At the MACE-MPA-0 (machine-learned potential) level, orthorhombic RePd5 in Cmmm shows a B_0 of 192 GPa. At the DFT-r2SCAN level, rhombohedral CaPt4In2Sn in R-3m (remark: doubtful: it relaxed to a cell whose proportions differ from the given one's by over 8%) shows a B_0 of 76 GPa. According to DFT-PBEsol, Mn2Ti2CSi2 in I4/mmm has a B_0 of 197 GPa. According to DFT-HSE06, trigonal Pt2Ga2Sn in P-3m1 has a B_0 of 128 GPa. According to DFT-PBEsol, tetragonal YSb2 in P4/nmm has a B_0 of 68 GPa. At the DFT-r2SCAN level, rhombohedral ScInTe2 in R-3m shows a B_0 of 34 GPa. At the DFT (LDA) level, cubic Ga4As3P in P-43m shows a B_0 of 80 GPa. According to DFT (LDA), TiSe2 in R-3m has a B_0 of 44 GPa. According to PET-OMAD-S (machine-learned potential), orthorhombic Cu2SnS2Te in Imm2 has a B_0 of 65 GPa. According to DFT (LDA), trigonal Cr2Ga2Se5 in P-3m1 has a B_0 of 41 GPa. At the DFT-r2SCAN level, orthorhombic Hf5C4O in Immm shows a B_0 of 239 GPa. According to MACE-MPA-0 (machine-learned potential), Sc4PdNi3 in R-3m has a B_0 of 107 GPa. According to MACE-MPA-0 (machine-learned potential), orthorhombic Au6Cu5 in Immm has a B_0 of 118 GPa. According to PET-OMat-S (machine-learned potential), monoclinic Mg2Co2Si3 in C2/m has a B_0 of 107 GPa. According to MACE-MPA-0 (machine-learned potential), monoclinic MgGaSiN3 in Cc has a B_0 of 162 GPa. At the DFT-r2SCAN level, orthorhombic Ti3SiGe in Cmcm shows a B_0 of 107 GPa. According to PET-MAD-S 1.6+D3(BJ) (machine-learned potential), Na2HI in P4/mmm has a B_0 of 21 GPa. According to DFT-r2SCAN, tetragonal Hf2AuAl in I4/mmm has a B_0 of 136 GPa. According to SevenNet-l3i5 (machine-learned potential), orthorhombic Hf3PO in Cmcm (using the Hf3PN cell parameters) has a B_0 of 173 GPa. According to r²SCAN+rVV10, monoclinic Pb4H8N2S2 in C2/c has a B_0 of 14 GPa. According to DFT-PBEsol, monoclinic BaPbHgO2Cl2 in Cm has a B_0 of 37 GPa. At the DFT-PBEsol level, orthorhombic AgSbTe2 (silver antimony telluride) in Cmmm (using the AuSbTe2 cell parameters) shows a B_0 of 70 GPa. In experiments on unstrained AgSbTe2 (Fm-3m), the bulk modulus is 45 GPa. At the DFT-r2SCAN level, hexagonal Hf3Zr3GeSi2 in P-62m shows a B_0 of 136 GPa. According to EAM (force field), tetragonal Co5Pt2PdNi2 in P4/mmm has a B_0 of 190 GPa. According to PET-MAD-S 1.6 (machine-learned potential), rhombohedral Sn7Pb6Si in R3m has a B_0 of 38 GPa. At the DFT-PBEsol level, hexagonal TiVInC in P63mc shows a B_0 of 141 GPa. At the DFT-HSE06 level, hexagonal CdWN2 in P63/mmc (using the ZnWN2 cell parameters) shows a B_0 of 471 GPa. At the SevenNet-0 (machine-learned potential) level, tetragonal Zr3Ni2Cu in P4/mmm shows a B_0 of 116 GPa. At the PET-MAD-S 1.6 (machine-learned potential) level, orthorhombic MgHgZn3Te5 in Imm2 shows a B_0 of 43 GPa. At the DFT-PBEsol level, Ca2BiI in R-3m shows a B_0 of 26 GPa. According to MACE-MPA-0 (machine-learned potential), CrCu2 in I4/mmm (remark: not the ground state) has a B_0 of 138 GPa. According to PET-MAD-S 1.6 (machine-learned potential), tetragonal Hg2SnS2Te in I4/mmm has a B_0 of 50 GPa.